Calculated properties

AuCuCl6 (R-3) was studied in PET-MAD-S 1.6 (machine-learned potential), where its shear modulus (Hill average) equals 14.93 GPa, its Young's modulus (Hill average) equals 38.13 GPa, its elastic constant C11 equals 41.65 GPa, its elastic constant C12 equals 9.71 GPa, its elastic constant C13 equals 25.92 GPa and its elastic constant C33 equals 74.46 GPa.
RbCdTlCl6 (P312) was studied in DFT (PBEsol), where its shear modulus (Hill average) equals 5.68 GPa, its Young's modulus (Hill average) equals 15.16 GPa, its elastic constant C11 equals 31.65 GPa, its elastic constant C12 equals 17.61 GPa and its elastic constant C13 equals 10.66 GPa.
Within DFT (PBEsol), GaTaO4 (C2/m) is found to have a shear modulus (Hill average) of 66.48 GPa, a Young's modulus (Hill average) of 178.5 GPa, a highest zone-centre vibration of the computed cell of 921.6 cm⁻¹, a Poisson's ratio (Hill average) of 0.342, a longitudinal speed of sound in a polycrystal of 6.299 km/s and a transverse speed of sound in a polycrystal of 3.084 km/s.
In2B2P3As (P-4m2) was studied in HSE12s, where its shear modulus (Hill average) equals 51.44 GPa, its Young's modulus (Hill average) equals 132.1 GPa, its elastic constant C11 equals 180.8 GPa, its elastic constant C12 equals 43.10 GPa, its elastic constant C13 equals 66.93 GPa and its elastic constant C33 equals 207.0 GPa.
SrMg2P2O8 (R-3) was studied in DFT (PBEsol), where its shear modulus (Hill average) equals 52.19 GPa, its Young's modulus (Hill average) equals 127.1 GPa, its elastic constant C11 equals 211.9 GPa, its elastic constant C12 equals 72.54 GPa and its elastic constant C13 equals 39.19 GPa.
Within PET-OMAD-S (machine-learned potential), ZrTiWSi6 (P2) is found to have a shear modulus (Hill average) of 109.7 GPa, a Young's modulus (Hill average) of 266.6 GPa, a Poisson's ratio (Hill average) of 0.215, a longitudinal speed of sound in a polycrystal of 6.920 km/s, a transverse speed of sound in a polycrystal of 4.167 km/s and an elastic Debye temperature of 564.5 K.
Within PET-OMAD-S (machine-learned potential), Pb2MgSe3 (P-3m1) is found to have a shear modulus (Hill average) of 27.25 GPa, a Young's modulus (Hill average) of 69.24 GPa, an elastic constant C11 of 77.91 GPa, an elastic constant C12 of 29.05 GPa, an elastic constant C13 of 38.01 GPa and an elastic constant C33 of 89.82 GPa.
Within PET-OMat-S (machine-learned potential), Li4Ge4AsP3 (R3m) is found to have a shear modulus (Hill average) of 29.65 GPa, a Young's modulus (Hill average) of 69.92 GPa, an elastic constant C11 of 103.4 GPa, an elastic constant C12 of 18.40 GPa, an elastic constant C13 of 14.66 GPa and an elastic constant C33 of 47.39 GPa.